Relaxed structures from a DFT study of the reaction SiH2Cl2 → SiH2Cl* + Cl* (dissociative adsorption) on bare Nb(110)

They can include metastable forms and reference structures, such as a clean host or a free molecule. Learned potentials proposed many of the starting structures, and made any amorphous part.

A slab (Cl2H2Nb64Si), relaxed in r2SCAN+rVV10 with the first 32 atoms held:
69
Lattice="11.4108 0 0 -3.8036 10.7582 0 0 0 27.5" pbc="T T F"
Nb 0.951 1.345 6
Nb 3.804 1.345 6
Nb 6.656 1.345 6
Nb 9.509 1.345 6
Nb 0 4.034 6
Nb 2.853 4.034 6
Nb 5.705 4.034 6
Nb 8.558 4.034 6
Nb -0.951 6.724 6
Nb 1.902 6.724 6
Nb 4.755 6.724 6
Nb 7.607 6.724 6
Nb -1.902 9.413 6
Nb 0.951 9.413 6
Nb 3.804 9.413 6
Nb 6.656 9.413 6
Nb 0 0 8.329
Nb 2.853 0 8.329
Nb 5.705 0 8.329
Nb 8.558 0 8.329
Nb -0.951 2.69 8.329
Nb 1.902 2.69 8.329
Nb 4.755 2.69 8.329
Nb 7.607 2.69 8.329
Nb -1.902 5.379 8.329
Nb 0.951 5.379 8.329
Nb 3.804 5.379 8.329
Nb 6.656 5.379 8.329
Nb -2.853 8.069 8.329
Nb 0 8.069 8.329
Nb 2.853 8.069 8.329
Nb 5.705 8.069 8.329
Nb 5.695 4.046 10.632
Nb 2.857 4.051 10.612
Nb 1.904 6.715 10.629
Nb 4.754 6.728 10.613
Nb 7.588 6.745 10.639
Nb 3.82 9.39 10.61
Nb 6.661 9.415 10.636
Nb 0.954 1.349 10.704
Nb 3.825 1.321 10.718
Nb 6.67 1.334 10.673
Nb 9.506 1.359 10.674
Nb -0.035 4.045 10.71
Nb 8.52 4.045 10.679
Nb -0.968 6.728 10.665
Nb -1.879 9.413 10.672
Nb 0.975 9.378 10.653
Nb 7.515 2.741 12.847
Nb 2.02 2.866 12.817
Nb 0.068 8.014 12.849
Nb 3.815 5.42 12.908
Nb 6.571 5.436 12.905
Nb 9.35 5.468 12.937
Nb 2.918 8.009 12.895
Nb -2.857 8.092 12.893
Nb 5.678 8.053 12.9
Nb 2.027 10.62 12.928
Nb 4.756 10.733 12.89
Nb 7.555 10.681 12.934
Nb 4.809 2.697 12.991
Nb 0.918 5.421 12.993
Nb -0.929 10.732 13.041
Nb 10.456 2.63 13.078
H 9.929 0.92 14.01
Si 1.127 1.377 14.629
Cl 4.568 0.937 14.836
Cl -0.637 4.552 14.836
H 1.099 1.524 16.119

A slab (Cl2H2Nb64Si), relaxed in r2SCAN+rVV10 with the first 32 atoms held:
69
Lattice="11.4108 0 0 -3.8036 10.7582 0 0 0 27.5" pbc="T T F"
Nb 0.951 1.345 6
Nb 3.804 1.345 6
Nb 6.656 1.345 6
Nb 9.509 1.345 6
Nb 0 4.034 6
Nb 2.853 4.034 6
Nb 5.705 4.034 6
Nb 8.558 4.034 6
Nb -0.951 6.724 6
Nb 1.902 6.724 6
Nb 4.755 6.724 6
Nb 7.607 6.724 6
Nb -1.902 9.413 6
Nb 0.951 9.413 6
Nb 3.804 9.413 6
Nb 6.656 9.413 6
Nb 0 0 8.329
Nb 2.853 0 8.329
Nb 5.705 0 8.329
Nb 8.558 0 8.329
Nb -0.951 2.69 8.329
Nb 1.902 2.69 8.329
Nb 4.755 2.69 8.329
Nb 7.607 2.69 8.329
Nb -1.902 5.379 8.329
Nb 0.951 5.379 8.329
Nb 3.804 5.379 8.329
Nb 6.656 5.379 8.329
Nb -2.853 8.069 8.329
Nb 0 8.069 8.329
Nb 2.853 8.069 8.329
Nb 5.705 8.069 8.329
Nb 9.51 1.336 10.647
Nb 5.726 4.024 10.646
Nb 8.55 4.047 10.642
Nb -0.957 6.717 10.626
Nb 4.754 6.727 10.637
Nb 7.605 6.732 10.623
Nb 6.659 9.402 10.634
Nb 0.927 1.346 10.661
Nb 3.811 1.323 10.705
Nb 6.687 1.341 10.654
Nb 2.868 4.028 10.686
Nb -0.008 4.051 10.672
Nb 1.893 6.726 10.677
Nb -1.894 9.424 10.671
Nb 0.954 9.414 10.701
Nb 3.802 9.407 10.65
Nb -0.001 0.022 12.937
Nb 1.764 2.662 12.935
Nb 7.689 2.66 12.921
Nb 10.328 2.726 12.899
Nb 0.947 5.38 12.919
Nb 3.789 5.418 12.895
Nb 6.63 5.372 12.87
Nb 9.456 5.446 12.884
Nb 5.709 8.048 12.886
Nb -2.849 8.068 12.859
Nb 2.906 8.08 12.904
Nb 4.823 10.698 12.901
Nb 2.837 0.014 12.976
Nb 4.928 2.619 13
Nb -0.039 8.012 12.957
Nb 2.02 10.742 12.99
H 1.413 0.989 14.033
Si 3.358 3.584 14.749
Cl 0.626 9.656 14.807
H 4.687 2.632 14.913
Cl 3.045 3.861 16.77

A slab (Cl2H2Nb64Si), relaxed in r2SCAN+rVV10 with the first 32 atoms held:
69
Lattice="11.4108 0 0 -3.8036 10.7582 0 0 0 27.5" pbc="T T F"
Nb 0.951 1.345 6
Nb 3.804 1.345 6
Nb 6.656 1.345 6
Nb 9.509 1.345 6
Nb 0 4.034 6
Nb 2.853 4.034 6
Nb 5.705 4.034 6
Nb 8.558 4.034 6
Nb -0.951 6.724 6
Nb 1.902 6.724 6
Nb 4.754 6.724 6
Nb 7.607 6.724 6
Nb -1.902 9.413 6
Nb 0.951 9.413 6
Nb 3.804 9.413 6
Nb 6.656 9.413 6
Nb 0 0 8.329
Nb 2.853 0 8.329
Nb 5.705 0 8.329
Nb 8.558 0 8.329
Nb -0.951 2.69 8.329
Nb 1.902 2.69 8.329
Nb 4.754 2.69 8.329
Nb 7.607 2.69 8.329
Nb -1.902 5.379 8.329
Nb 0.951 5.379 8.329
Nb 3.804 5.379 8.329
Nb 6.656 5.379 8.329
Nb -2.853 8.069 8.329
Nb 0 8.069 8.329
Nb 2.853 8.069 8.329
Nb 5.705 8.069 8.329
Nb 0.956 1.342 10.64
Nb 8.564 4.041 10.63
Nb -0.968 6.736 10.642
Nb 4.759 6.72 10.64
Nb 7.61 6.722 10.609
Nb -1.899 9.411 10.609
Nb 0.947 9.406 10.63
Nb 6.672 9.402 10.63
Nb 3.829 1.347 10.692
Nb 6.659 1.343 10.732
Nb 9.511 1.335 10.669
Nb 2.841 4.043 10.701
Nb 5.712 4.009 10.692
Nb -0.027 4.053 10.665
Nb 1.876 6.743 10.665
Nb 3.813 9.415 10.669
Nb 1.824 2.604 12.915
Nb 10.415 2.704 12.897
Nb 6.712 5.364 12.887
Nb 9.446 5.415 12.906
Nb 3.858 5.481 12.914
Nb -0.054 8.116 12.906
Nb 2.824 8.106 12.897
Nb 5.759 8.063 12.889
Nb 8.543 8.079 12.878
Nb -3.779 10.709 12.889
Nb -0.917 10.711 12.887
Nb 4.86 10.684 12.912
Nb 7.709 2.7 12.954
Nb 0.842 5.457 12.964
Nb 1.926 10.66 12.954
Nb 4.682 2.741 13.128
H 3.215 1.614 13.972
H 5.255 4.5 13.972
Si 2.53 4.263 14.663
Cl 6.402 1.525 14.805
Cl 2.74 4.112 16.71

A slab (Cl2H2Nb64Si), relaxed in r2SCAN+rVV10 with the first 32 atoms held:
69
Lattice="11.4108 0 0 -3.8036 10.7582 0 0 0 27.5" pbc="T T F"
Nb 0.951 1.345 6
Nb 3.804 1.345 6
Nb 6.656 1.345 6
Nb 9.509 1.345 6
Nb 0 4.034 6
Nb 2.853 4.034 6
Nb 5.705 4.034 6
Nb 8.558 4.034 6
Nb -0.951 6.724 6
Nb 1.902 6.724 6
Nb 4.755 6.724 6
Nb 7.607 6.724 6
Nb -1.902 9.413 6
Nb 0.951 9.413 6
Nb 3.804 9.413 6
Nb 6.656 9.413 6
Nb 0 0 8.329
Nb 2.853 0 8.329
Nb 5.705 0 8.329
Nb 8.558 0 8.329
Nb -0.951 2.69 8.329
Nb 1.902 2.69 8.329
Nb 4.755 2.69 8.329
Nb 7.607 2.69 8.329
Nb -1.902 5.379 8.329
Nb 0.951 5.379 8.329
Nb 3.804 5.379 8.329
Nb 6.656 5.379 8.329
Nb -2.853 8.069 8.329
Nb 0 8.069 8.329
Nb 2.853 8.069 8.329
Nb 5.705 8.069 8.329
Nb 9.517 1.333 10.642
Nb 0.93 1.353 10.645
Nb 8.558 4.043 10.646
Nb -0.949 6.73 10.65
Nb 7.604 6.735 10.634
Nb -1.901 9.41 10.637
Nb 3.81 9.419 10.627
Nb 6.658 9.406 10.623
Nb 6.665 1.327 10.671
Nb 3.787 1.351 10.685
Nb -0.032 4.039 10.654
Nb 5.73 4.032 10.661
Nb 2.845 4.056 10.706
Nb 1.898 6.722 10.703
Nb 4.747 6.713 10.672
Nb 0.961 9.412 10.678
Nb 0.028 0.008 12.873
Nb 5.711 -0.001 12.92
Nb 4.893 2.715 12.932
Nb 7.741 2.652 12.899
Nb 10.378 2.72 12.921
Nb 6.657 5.36 12.937
Nb 9.439 5.44 12.901
Nb -2.857 8.091 12.883
Nb -0.053 8.056 12.903
Nb 5.705 8.069 12.86
Nb -0.936 10.72 12.896
Nb 4.807 10.692 12.885
Nb 1.727 2.757 12.996
Nb 0.832 5.395 12.99
Nb 3.821 5.365 12.977
Nb 2.892 8.125 12.958
H 5.245 4.388 14.031
Si 3.297 1.801 14.748
Cl 2.229 6.477 14.807
H 1.971 2.759 14.908
Cl 3.61 1.533 16.771

A slab (Cl2H2Nb64Si), relaxed in r2SCAN+rVV10 with the first 32 atoms held:
69
Lattice="11.4108 0 0 -3.8036 10.7582 0 0 0 27.5" pbc="T T F"
Nb 0.951 1.345 6
Nb 3.804 1.345 6
Nb 6.656 1.345 6
Nb 9.509 1.345 6
Nb 0 4.034 6
Nb 2.853 4.034 6
Nb 5.705 4.034 6
Nb 8.558 4.034 6
Nb -0.951 6.724 6
Nb 1.902 6.724 6
Nb 4.755 6.724 6
Nb 7.607 6.724 6
Nb -1.902 9.413 6
Nb 0.951 9.413 6
Nb 3.804 9.413 6
Nb 6.656 9.413 6
Nb 0 0 8.329
Nb 2.853 0 8.329
Nb 5.705 0 8.329
Nb 8.558 0 8.329
Nb -0.951 2.69 8.329
Nb 1.902 2.69 8.329
Nb 4.755 2.69 8.329
Nb 7.607 2.69 8.329
Nb -1.902 5.379 8.329
Nb 0.951 5.379 8.329
Nb 3.804 5.379 8.329
Nb 6.656 5.379 8.329
Nb -2.853 8.069 8.329
Nb 0 8.069 8.329
Nb 2.853 8.069 8.329
Nb 5.705 8.069 8.329
Nb 6.674 1.344 10.646
Nb 9.505 1.335 10.641
Nb 5.723 4.034 10.643
Nb 8.546 4.041 10.631
Nb -0.971 6.72 10.615
Nb 7.605 6.731 10.621
Nb 6.668 9.405 10.649
Nb 0.91 1.342 10.651
Nb 3.783 1.333 10.715
Nb 2.849 4.04 10.705
Nb -0.029 4.057 10.662
Nb 1.905 6.717 10.681
Nb 4.763 6.707 10.65
Nb -1.893 9.415 10.663
Nb 0.962 9.417 10.718
Nb 3.814 9.391 10.674
Nb 0.004 0.033 12.907
Nb 7.642 2.672 12.89
Nb 10.334 2.724 12.92
Nb 3.812 5.366 12.904
Nb 6.67 5.359 12.893
Nb 9.425 5.432 12.898
Nb 0.857 5.45 12.905
Nb -0.047 7.982 12.949
Nb 2.946 7.984 12.946
Nb 5.744 8.023 12.901
Nb 8.554 8.066 12.885
Nb 4.818 10.704 12.867
Nb 2.828 0.003 12.952
Nb 5.775 0.033 12.978
Nb 1.675 2.746 12.969
Nb 4.848 2.654 12.951
Si 3.243 1.898 14.811
Cl 1.297 9.129 14.767
H 2.039 3.004 14.872
H 4.479 2.963 14.856
Cl 3.261 1.287 16.781

A slab (Cl2H2Nb64Si), relaxed in r2SCAN+rVV10 with the first 32 atoms held:
69
Lattice="11.4108 0 0 -3.8036 10.7582 0 0 0 27.5" pbc="T T F"
Nb 0.951 1.345 6
Nb 3.804 1.345 6
Nb 6.656 1.345 6
Nb 9.509 1.345 6
Nb 0 4.034 6
Nb 2.853 4.034 6
Nb 5.705 4.034 6
Nb 8.558 4.034 6
Nb -0.951 6.724 6
Nb 1.902 6.724 6
Nb 4.755 6.724 6
Nb 7.607 6.724 6
Nb -1.902 9.413 6
Nb 0.951 9.413 6
Nb 3.804 9.413 6
Nb 6.656 9.413 6
Nb 0 0 8.329
Nb 2.853 0 8.329
Nb 5.705 0 8.329
Nb 8.558 0 8.329
Nb -0.951 2.69 8.329
Nb 1.902 2.69 8.329
Nb 4.755 2.69 8.329
Nb 7.607 2.69 8.329
Nb -1.902 5.379 8.329
Nb 0.951 5.379 8.329
Nb 3.804 5.379 8.329
Nb 6.656 5.379 8.329
Nb -2.853 8.069 8.329
Nb 0 8.069 8.329
Nb 2.853 8.069 8.329
Nb 5.705 8.069 8.329
Nb 0.932 1.345 10.645
Nb 9.512 1.354 10.641
Nb 8.547 4.042 10.649
Nb 4.774 6.728 10.615
Nb 7.609 6.717 10.622
Nb -1.92 9.413 10.643
Nb 6.668 9.407 10.632
Nb 6.697 1.348 10.651
Nb 3.823 1.356 10.715
Nb 2.841 4.031 10.718
Nb 5.696 4.034 10.663
Nb -0.01 4.057 10.674
Nb -0.96 6.74 10.651
Nb 1.899 6.73 10.681
Nb 0.954 9.408 10.705
Nb 3.833 9.392 10.663
Nb 11.374 0.018 12.89
Nb 7.602 2.657 12.907
Nb 10.397 2.743 12.867
Nb 6.661 5.381 12.885
Nb 9.47 5.424 12.901
Nb 0.858 5.463 12.945
Nb 3.851 5.467 12.949
Nb 2.947 7.998 12.903
Nb 5.79 8.017 12.9
Nb -0.009 8.082 12.904
Nb 8.545 8.088 12.893
Nb 4.88 10.724 12.921
Nb 2.758 0.036 12.951
Nb 1.833 2.657 12.978
Nb 4.778 2.686 12.953
Nb 2.128 10.703 12.969
Si 4.362 0.791 14.811
Cl 2.506 4.32 14.766
H 1.764 10.444 14.871
H -0.675 10.479 14.854
Cl 4.337 1.399 16.782

A slab (Cl2H2Nb64Si), relaxed in r2SCAN+rVV10 with the first 32 atoms held:
69
Lattice="11.4108 0 0 -3.8036 10.7582 0 0 0 27.5" pbc="T T F"
Nb 0.951 1.345 6
Nb 3.804 1.345 6
Nb 6.656 1.345 6
Nb 9.509 1.345 6
Nb 0 4.034 6
Nb 2.853 4.034 6
Nb 5.705 4.034 6
Nb 8.558 4.034 6
Nb -0.951 6.724 6
Nb 1.902 6.724 6
Nb 4.754 6.724 6
Nb 7.607 6.724 6
Nb -1.902 9.413 6
Nb 0.951 9.413 6
Nb 3.804 9.413 6
Nb 6.656 9.413 6
Nb 0 0 8.329
Nb 2.853 0 8.329
Nb 5.705 0 8.329
Nb 8.558 0 8.329
Nb -0.951 2.69 8.329
Nb 1.902 2.69 8.329
Nb 4.754 2.69 8.329
Nb 7.607 2.69 8.329
Nb -1.902 5.379 8.329
Nb 0.951 5.379 8.329
Nb 3.804 5.379 8.329
Nb 6.656 5.379 8.329
Nb -2.853 8.069 8.329
Nb 0 8.069 8.329
Nb 2.853 8.069 8.329
Nb 5.705 8.069 8.329
Nb 6.678 1.329 10.647
Nb 1.927 6.741 10.609
Nb 4.74 6.716 10.638
Nb 7.57 6.721 10.642
Nb 0.96 9.404 10.646
Nb 3.822 9.419 10.618
Nb 6.64 9.405 10.618
Nb 0.959 1.34 10.683
Nb 3.814 1.318 10.694
Nb 9.512 1.347 10.651
Nb -0.011 4.023 10.684
Nb 2.852 4.016 10.736
Nb 5.699 4.01 10.671
Nb 8.536 4.047 10.675
Nb -0.978 6.739 10.667
Nb -1.922 9.409 10.654
Nb 0.95 5.52 12.833
Nb 4.873 2.57 12.94
Nb 7.616 2.669 12.916
Nb 6.557 5.396 12.874
Nb 9.385 5.42 12.943
Nb -0.066 8.108 12.901
Nb 2.87 8.052 12.893
Nb 5.652 8.071 12.881
Nb 8.46 8.074 12.902
Nb -0.875 10.651 12.872
Nb 1.994 10.694 12.904
Nb 4.773 10.704 12.896
Nb 7.612 10.721 12.905
Nb 10.416 2.648 12.96
Nb 3.799 5.352 13
Nb 1.836 2.61 13.076
H 0.364 1.596 14.018
Si -0.195 4.35 14.712
H 1.119 5.321 14.747
Cl 3.49 3.575 14.836
Cl -0.335 4.126 16.761
